First-principles data

compound	space group	case	functional	remark	result
HfTiWSi6	P2	-	PBEsol	-	heat of formation -0.6 eV atom⁻¹
BaBe3O4	P-62c, hexagonal	at the lattice parameters of SrBe3O4	HSE06	-	calculated lowest direct bandgap 6.082 eV
Hf3SnS3Se5	P3m1, trigonal	-	PBE+D3(BJ)	-	electron band mass 0.50 mₑ
In5Al2N7	C2, monoclinic	(001) biaxial strain, ε = -1.6%	PET-OMat-S (machine-learned potential)	-	mean atomic volume 14 Å^3/atom
LiCdF3	Pm-3m, cubic	-	SevenNet-0 (machine-learned potential)	-	mean atomic volume 17 Å^3/atom
LiCuBr2	-	sheet, -1% uniaxial strain in its plane, at right angles to a shortest lattice vector	PBE	doubtful: the reference from which the result counts may be unsound	ionization energy 5.5 eV
Nb3AsP2	Cm, monoclinic	ordering with Cm symmetry, 25% of pairs unlike	TPSS	doubtful: it includes the strain energy of another functional's geometry	heat of formation -0.9 eV atom⁻¹
κ-Zr9Mo4Co	-	-	PBE	-	a 8.802 Å; c-axis lattice parameter 8.409 Å
sulvanite Cu3NbS4	P-43m, cubic	-	HSE06	-	calculated lowest direct bandgap 3.182 eV
SnSiGe2	P3m1	+2% biaxial strain in the (0001) plane	PBE	-	mean atomic volume 27 Å^3/atom
PbZnSeTe	P3m1	-	GLLB-SC	-	hole effective mass (harmonic mean over directions) 0.384 mₑ
LaPb2	P6/mmm, hexagonal	-	r2SCAN	-	mean atomic volume 32 Å^3/atom
In2Al2S3Se	Pm	-	HSE06@PBE	-	calculated lowest direct bandgap 2.603 eV
BaSnZr2O6	P4/mmm, tetragonal	-	PBEsol	-	mean atomic volume 14 Å^3/atom
SnTiNb2S8	P3m1, trigonal	-	PBE+D3(BJ)	-	mean atomic volume 19 Å^3/atom
NbAg	P4/mmm, tetragonal	+3% equibiaxial strain in (001), other strain components zero	PBEsol	-	average nearest-neighbour interatomic distance 2.825 Å; shortest Ag–neighbor distance in the first coordination shell 2.825 Å; distance from Ag to its farthest first-shell neighbor 2.998 Å